Computed values

At the DFT-r2SCAN level, an O atom (bonded to 2 Ga and 1 Zn; 2.64 Å from the defect) at an O vacancy holding one H (charge +1; as H on metal; the missing O was bonded to 3 Ga; nearest metals Ga at 1.9 Å, Ga at 2.4 Å, Ga at 2.6 Å, Ga at 3.0 Å and Zn at 3.3 Å) in amorphous Ga-Zn-O with Ga:Zn = 2:1 (remark: not checked against measurements; a learned potential made the glass; includes a lasting rearrangement of the glass; without the cell's charged background, about 0.2 eV higher per unit of positive charge; with the core hole its sign may differ) shows an initial-state O 1s binding energy relative to the average for oxygen in the defect-free film of -0.31 eV and an O 1s binding energy shift without final-state effects, relative to the same atom in the absence of the defect of -0.27 eV.

According to DFT-r2SCAN, an O atom (bonded to 2 In and 2 Zn; 3.01 Å from the defect) at interstitial H (charge +1; as a hydroxyl; nearest metals Zn at 2.5 Å, Zn at 2.6 Å, In at 2.8 Å, Zn at 2.9 Å and Zn at 3.0 Å) in amorphous mixed oxide of indium, gallium and zinc in the atomic proportions 2:1:2 (remark: not checked against measurements; a learned potential made the glass; without the cell's charged background, about 0.2 eV higher per unit of positive charge; with the core hole its sign may differ) has an initial-state O 1s binding energy relative to the average for oxygen in the defect-free film of 0.38 eV and an O 1s binding energy shift without final-state effects, relative to the same atom in the absence of the defect of 0.09 eV.

According to DFT-r2SCAN, an O atom (bonded to 1 In and 2 Ga; to 2 In and 2 Ga without the defect; 2.86 Å from the defect) at an O vacancy holding two H (charge 0; as two H on metals; the missing O was bonded to 2 In and 2 Zn; nearest metals Zn at 2.1 Å, In at 2.2 Å, Zn at 2.6 Å, In at 3.2 Å and Ga at 3.4 Å) in a-InGaZnO4 (low density, 5.24 g/cc) (remark: not checked against measurements; a learned potential made the glass; includes a lasting rearrangement of the glass; with the core hole its sign may differ) has an initial-state O 1s binding energy relative to the average for oxygen in the defect-free film of 0.32 eV and an O 1s binding energy shift without final-state effects, relative to the same atom in the absence of the defect of -0.24 eV.

At the DFT-r2SCAN level, an O atom (bonded to 1 In and 2 Ga; 2.71 Å from the defect) at an O vacancy holding one H (charge +1; as H on metal; the missing O was bonded to 1 In and 2 Ga; nearest metals Ga at 1.7 Å, In at 2.2 Å, Ga at 2.8 Å, In at 3.4 Å and Ga at 3.6 Å) in amorphous In-Ga-O with In:Ga = 1:1 (remark: not checked against measurements; a learned potential made the glass; includes a lasting rearrangement of the glass; without the cell's charged background, about 0.2 eV higher per unit of positive charge; with the core hole its sign may differ) shows an initial-state O 1s binding energy relative to the average for oxygen in the defect-free film of 0.07 eV and an O 1s binding energy shift without final-state effects, relative to the same atom in the absence of the defect of 0.12 eV.

At the DFT-r2SCAN level, an O atom (neighbours Ga at 1.81 Å (which has 4 O), Zn at 1.93 Å (4 O), In at 2.09 Å (5 O)) in amorphous mixed oxide of indium, gallium and zinc in the atomic proportions 1:3:2 (undefected host, quenched structure no. 4) (remark: not checked against measurements; a learned potential made the glass) shows an initial-state O 1s binding energy relative to the average for oxygen in the defect-free film of -0.18 eV.

According to DFT-r2SCAN, an O atom (bonded to 2 In, 1 Ga and 1 Zn; to 1 In, 1 Ga and 2 Zn without the defect; 4.00 Å from the defect) at interstitial H (charge -1; as a hydroxyl; nearest metals Zn at 2.4 Å, Zn at 2.5 Å, Zn at 2.5 Å, Ga at 2.7 Å and In at 2.8 Å) in amorphous mixed oxide of indium, gallium and zinc in the atomic proportions 5:1:6 (remark: not checked against measurements; a learned potential made the glass; it may ionize in a larger cell; metals trap two of the electrons, and in HSE06 such forms are almost never as stable as charge +1; includes a lasting rearrangement of the glass; without the cell's charged background, about 0.2 eV higher per unit of positive charge; with the core hole its sign may differ) has an initial-state O 1s binding energy relative to the average for oxygen in the defect-free film of -0.01 eV and an O 1s binding energy shift without final-state effects, relative to the same atom in the absence of the defect of -0.02 eV.

At the DFT-r2SCAN level, an O atom (bonded to 3 In and 1 Ga; 2.92 Å from the defect) at interstitial H (charge -1; as H on metal; nearest metals In at 1.9 Å, In at 1.9 Å, Ga at 2.8 Å, Ga at 2.9 Å and In at 3.2 Å) in amorphous mixed oxide of indium, gallium and zinc in the atomic proportions 4:2:3 (remark: not checked against measurements; a learned potential made the glass; usually not the lowest form at this charge; without the cell's charged background, about 0.2 eV higher per unit of positive charge; with the core hole its sign may differ) shows an initial-state O 1s binding energy relative to the average for oxygen in the defect-free film of 0.33 eV and an O 1s binding energy shift without final-state effects, relative to the same atom in the absence of the defect of 0.06 eV.

According to DFT-r2SCAN, an O atom (bonded to 4 In; 3.00 Å from the defect) at interstitial H (charge -1; as H on metal; nearest metals In at 1.7 Å, In at 2.0 Å, In at 3.0 Å, In at 3.1 Å and In at 3.1 Å) in amorphous In2O3 (remark: not checked against measurements; a learned potential made the glass; usually not the lowest form at this charge; includes a lasting rearrangement of the glass; without the cell's charged background, about 0.2 eV higher per unit of positive charge; with the core hole its sign may differ) has an initial-state O 1s binding energy relative to the average for oxygen in the defect-free film of 0.16 eV and an O 1s binding energy shift without final-state effects, relative to the same atom in the absence of the defect of 0.08 eV.

At the DFT-r2SCAN level, an O atom (neighbours Zn at 1.96 Å (which has 4 O), In at 2.02 Å (5 O), In at 2.14 Å (6 O)) in amorphous In-Zn-O with In:Zn = 1:1 (undefected host, quenched structure no. 1) (remark: not checked against measurements; a learned potential made the glass) shows an initial-state O 1s binding energy relative to the average for oxygen in the defect-free film of -0.35 eV.

According to DFT-r2SCAN, an O atom (bonded to 1 Ga and 3 Zn; 3.46 Å from the defect) at an O vacancy holding one H (charge -1; as H on metal; the missing O was bonded to 1 Ga and 3 Zn; nearest metals Ga at 1.5 Å, Zn at 1.7 Å, Zn at 1.8 Å, Zn at 2.0 Å and Ga at 3.3 Å) in amorphous Ga-Zn-O with Ga:Zn = 1:1 (remark: not checked against measurements; a learned potential made the glass; metals trap two of the electrons, and in HSE06 such forms are almost never as stable as charge +1; without the cell's charged background, about 0.2 eV higher per unit of positive charge; with the core hole its sign may differ) has an initial-state O 1s binding energy relative to the average for oxygen in the defect-free film of 0.19 eV and an O 1s binding energy shift without final-state effects, relative to the same atom in the absence of the defect of 0.04 eV.

According to DFT-r2SCAN, an O atom (bonded to 3 In; 2.10 Å from the defect) at an O vacancy (charge +2; the missing O was bonded to 3 In and 1 Zn; nearest metals In at 2.4 Å, In at 2.4 Å, In at 2.4 Å, Zn at 2.9 Å and In at 3.2 Å) in amorphous mixed oxide of indium, gallium and zinc in the atomic proportions 3:1:2 (remark: not checked against measurements; a learned potential made the glass; without the cell's charged background, about 0.2 eV higher per unit of positive charge; with the core hole its sign may differ) has an initial-state O 1s binding energy relative to the average for oxygen in the defect-free film of -0.09 eV and an O 1s binding energy shift without final-state effects, relative to the same atom in the absence of the defect of 0.17 eV.

At the DFT-r2SCAN level, an O atom (bonded to 2 In and 2 Ga; 3.50 Å from the defect) at an O vacancy holding one H (charge +1; as H on metal; the missing O was bonded to 1 In and 2 Ga; nearest metals Ga at 1.8 Å, In at 2.2 Å, Ga at 2.9 Å, Ga at 3.4 Å and Ga at 3.6 Å) in amorphous mixed oxide of indium, gallium and zinc in the atomic proportions 2:3:1 (remark: not checked against measurements; a learned potential made the glass; includes a lasting rearrangement of the glass; without the cell's charged background, about 0.2 eV higher per unit of positive charge; with the core hole its sign may differ) shows an initial-state O 1s binding energy relative to the average for oxygen in the defect-free film of 0.47 eV and an O 1s binding energy shift without final-state effects, relative to the same atom in the absence of the defect of -0.17 eV.

According to DFT-r2SCAN, an O atom (bonded to 2 In and 2 Ga; 3.67 Å from the defect) at an O vacancy holding two H (charge +2; as one H on metal and a hydroxyl; the missing O was bonded to 3 In and 1 Ga; nearest metals In at 2.1 Å, Ga at 2.1 Å, In at 2.4 Å, In at 2.6 Å and In at 3.3 Å) in amorphous In-Ga oxide (In:Ga = 2:1) (remark: not checked against measurements; a learned potential made the glass; without the cell's charged background, about 0.2 eV higher per unit of positive charge; with the core hole its sign may differ) has an initial-state O 1s binding energy relative to the average for oxygen in the defect-free film of 0.52 eV and an O 1s binding energy shift without final-state effects, relative to the same atom in the absence of the defect of 0.12 eV.

At the DFT-r2SCAN level, an O atom (bonded to 3 In; 2.86 Å from the defect) at an O vacancy (charge 0; the missing O was bonded to 1 In and 2 Zn; nearest metals In at 1.7 Å, Zn at 1.7 Å, Zn at 2.6 Å, In at 3.5 Å and In at 3.6 Å) in amorphous In-Zn oxide (In:Zn = 5:1) (remark: not checked against measurements; a learned potential made the glass; with the core hole its sign may differ) shows an initial-state O 1s binding energy relative to the average for oxygen in the defect-free film of -0.28 eV and an O 1s binding energy shift without final-state effects, relative to the same atom in the absence of the defect of -0.16 eV.

According to DFT-r2SCAN, an O atom (bonded to 1 In and 2 Ga; 3.68 Å from the defect) at an O vacancy (charge 0; the missing O was bonded to 2 In and 2 Ga; nearest metals In at 2.0 Å, In at 2.0 Å, Ga at 2.1 Å, Ga at 2.5 Å and Ga at 3.1 Å) in amorphous In-Ga-O with In:Ga = 1:5 (remark: not checked against measurements; a learned potential made the glass; with the core hole its sign may differ) has an initial-state O 1s binding energy relative to the average for oxygen in the defect-free film of -0.04 eV and an O 1s binding energy shift without final-state effects, relative to the same atom in the absence of the defect of -0.05 eV.

At the DFT-r2SCAN level, an O atom (bonded to 2 In and 2 Zn; 3.53 Å from the defect) at an O vacancy holding one H (charge -1; as H on metal; the missing O was bonded to 1 In, 1 Ga and 2 Zn; nearest metals Zn at 2.0 Å, Ga at 2.0 Å, In at 2.1 Å, Zn at 2.3 Å and Zn at 3.4 Å) in amorphous In-Ga-Zn oxide (In:Ga:Zn = 1:1:2) (remark: not checked against measurements; a learned potential made the glass; it may ionize in a larger cell; metals trap two of the electrons, and in HSE06 such forms are almost never as stable as charge +1; without the cell's charged background, about 0.2 eV higher per unit of positive charge; with the core hole its sign may differ) shows an initial-state O 1s binding energy relative to the average for oxygen in the defect-free film of -0.84 eV and an O 1s binding energy shift without final-state effects, relative to the same atom in the absence of the defect of -0.19 eV.

According to DFT-r2SCAN, an O atom (bonded to 2 In and 1 Ga; 2.68 Å from the defect) at interstitial H (charge -1; as H on metal; nearest metals Ga at 1.5 Å, In at 3.0 Å, In at 3.0 Å, Ga at 3.1 Å and Ga at 3.2 Å) in amorphous In-Ga-O with In:Ga = 1:2 (remark: not checked against measurements; a learned potential made the glass; usually not the lowest form at this charge; without the cell's charged background, about 0.2 eV higher per unit of positive charge; with the core hole its sign may differ) has an initial-state O 1s binding energy relative to the average for oxygen in the defect-free film of -0.40 eV and an O 1s binding energy shift without final-state effects, relative to the same atom in the absence of the defect of 0.04 eV.

According to DFT-r2SCAN, an O atom (bonded to 3 In and 1 Zn; to 2 In and 1 Zn without the defect; 3.32 Å from the defect) at an O vacancy (charge +2; the missing O was bonded to 3 In and 1 Zn; nearest metals In at 2.1 Å, In at 2.4 Å, Zn at 2.5 Å, In at 2.8 Å and Zn at 3.1 Å) in amorphous mixed oxide of indium, gallium and zinc in the atomic proportions 2:1:1 (remark: not checked against measurements; a learned potential made the glass; includes a lasting rearrangement of the glass; without the cell's charged background, about 0.2 eV higher per unit of positive charge; with the core hole its sign may differ) has an initial-state O 1s binding energy relative to the average for oxygen in the defect-free film of 0.24 eV and an O 1s binding energy shift without final-state effects, relative to the same atom in the absence of the defect of 0.11 eV.

According to DFT-r2SCAN, an O atom (neighbours In at 2.06 Å (which has 5 O), In at 2.09 Å (5 O), In at 2.11 Å (5 O)) in amorphous In-Ga-Zn oxide (In:Ga:Zn = 4:1:1) (defect-free, quenched sample 1) (remark: not checked against measurements; a learned potential made the glass) has an initial-state O 1s binding energy relative to the average for oxygen in the defect-free film of -0.46 eV.

According to DFT-r2SCAN, an O atom (bonded to 1 In, 1 Ga and 1 Zn; 2.98 Å from the defect) at an O vacancy (charge 0; the missing O was bonded to 2 In and 1 Zn; nearest metals In at 2.0 Å, Zn at 2.1 Å, In at 2.6 Å, In at 2.7 Å and Ga at 3.4 Å) in amorphous mixed oxide of indium, gallium and zinc in the atomic proportions 3:1:1 (remark: not checked against measurements; a learned potential made the glass; it may ionize in a larger cell; with the core hole its sign may differ) has an initial-state O 1s binding energy relative to the average for oxygen in the defect-free film of -0.07 eV and an O 1s binding energy shift without final-state effects, relative to the same atom in the absence of the defect of 0.13 eV.

According to DFT-r2SCAN, an O atom (bonded to 1 In, 1 Ga and 1 Zn; to 2 In, 1 Ga and 1 Zn without the defect; 2.04 Å from the defect) at an O vacancy (charge +2; the missing O was bonded to 3 In and 1 Ga; nearest metals Ga at 2.1 Å, In at 2.3 Å, In at 2.4 Å, In at 2.8 Å and Zn at 2.9 Å) in amorphous mixed oxide of indium, gallium and zinc in the atomic proportions 3:2:1 (remark: not checked against measurements; a learned potential made the glass; includes a lasting rearrangement of the glass; without the cell's charged background, about 0.2 eV higher per unit of positive charge; with the core hole its sign may differ) has an initial-state O 1s binding energy relative to the average for oxygen in the defect-free film of -0.31 eV and an O 1s binding energy shift without final-state effects, relative to the same atom in the absence of the defect of 0.07 eV.

According to DFT-r2SCAN, an O atom (bonded to 3 In; 3.74 Å from the defect) at an O vacancy (charge +2; the missing O was bonded to 3 In and 1 Zn; nearest metals Zn at 1.9 Å, In at 2.1 Å, In at 2.4 Å, In at 2.9 Å and In at 3.3 Å) in amorphous In-Zn-O with In:Zn = 2:1 (remark: not checked against measurements; a learned potential made the glass; includes a lasting rearrangement of the glass; without the cell's charged background, about 0.2 eV higher per unit of positive charge; with the core hole its sign may differ) has an initial-state O 1s binding energy relative to the average for oxygen in the defect-free film of -0.48 eV and an O 1s binding energy shift without final-state effects, relative to the same atom in the absence of the defect of -0.28 eV.

According to DFT-r2SCAN, an O atom (bonded to 3 Ga; 3.22 Å from the defect) at an O vacancy holding one H (charge -1; as H on metal; the missing O was bonded to 3 Ga; nearest metals Ga at 1.1 Å, Ga at 1.6 Å, Ga at 2.5 Å, Ga at 3.1 Å and Ga at 3.4 Å) in amorphous Ga2O3 (remark: not checked against measurements; a learned potential made the glass; metals trap two of the electrons, and in HSE06 such forms are almost never as stable as charge +1; without the cell's charged background, about 0.2 eV higher per unit of positive charge; with the core hole its sign may differ) has an initial-state O 1s binding energy relative to the average for oxygen in the defect-free film of 0.07 eV and an O 1s binding energy shift without final-state effects, relative to the same atom in the absence of the defect of -0.19 eV.

At the DFT-r2SCAN level, an O atom (bonded to 1 In, 1 Ga and 2 Zn; 3.83 Å from the defect) at interstitial H (charge -1; as a hydroxyl; nearest metals Zn at 2.3 Å, Zn at 2.4 Å, Ga at 2.5 Å, In at 2.7 Å and In at 3.0 Å) in amorphous mixed oxide of indium, gallium and zinc in the atomic proportions 1:2:1 (remark: not checked against measurements; a learned potential made the glass; metals trap two of the electrons, and in HSE06 such forms are almost never as stable as charge +1; without the cell's charged background, about 0.2 eV higher per unit of positive charge; with the core hole its sign may differ) shows an initial-state O 1s binding energy relative to the average for oxygen in the defect-free film of -0.20 eV and an O 1s binding energy shift without final-state effects, relative to the same atom in the absence of the defect of 0.00 eV.

According to DFT-r2SCAN, an O atom (bonded to 3 In; 3.52 Å from the defect) at an O vacancy holding one H (charge +1; as H on metal; the missing O was bonded to 3 In; nearest metals In at 2.1 Å, In at 2.2 Å, In at 2.3 Å, In at 3.5 Å and In at 3.8 Å) in amorphous mixed oxide of indium, gallium and zinc in the atomic proportions 10:1:1 (remark: not checked against measurements; a learned potential made the glass; without the cell's charged background, about 0.2 eV higher per unit of positive charge; with the core hole its sign may differ) has an initial-state O 1s binding energy relative to the average for oxygen in the defect-free film of -0.10 eV and an O 1s binding energy shift without final-state effects, relative to the same atom in the absence of the defect of 0.16 eV.

At the DFT-r2SCAN level, an O atom (bonded to 1 Ga and 3 Zn; 3.69 Å from the defect) at an O vacancy holding one H (charge +1; as H on metal; the missing O was bonded to 4 Zn; nearest metals Zn at 1.8 Å, Zn at 1.9 Å, Zn at 1.9 Å, Zn at 2.7 Å and Ga at 3.8 Å) in amorphous Ga-Zn-O with Ga:Zn = 1:5 (remark: not checked against measurements; a learned potential made the glass; without the cell's charged background, about 0.2 eV higher per unit of positive charge; with the core hole its sign may differ) shows an initial-state O 1s binding energy relative to the average for oxygen in the defect-free film of 0.45 eV and an O 1s binding energy shift without final-state effects, relative to the same atom in the absence of the defect of -0.02 eV.

According to DFT-r2SCAN, an O atom (bonded to 2 Ga and 1 Zn; to 2 Ga and 2 Zn without the defect; 3.34 Å from the defect) at an O vacancy holding one H (charge -1; as H on metal; the missing O was bonded to 1 In and 2 Zn; nearest metals Zn at 1.9 Å, Zn at 1.9 Å, In at 2.5 Å, Zn at 3.0 Å and Ga at 3.1 Å) in amorphous mixed oxide of indium, gallium and zinc in the atomic proportions 1:1:4 (remark: not checked against measurements; a learned potential made the glass; metals trap two of the electrons, and in HSE06 such forms are almost never as stable as charge +1; includes a lasting rearrangement of the glass; without the cell's charged background, about 0.2 eV higher per unit of positive charge; with the core hole its sign may differ) has an initial-state O 1s binding energy relative to the average for oxygen in the defect-free film of 0.28 eV and an O 1s binding energy shift without final-state effects, relative to the same atom in the absence of the defect of -0.41 eV.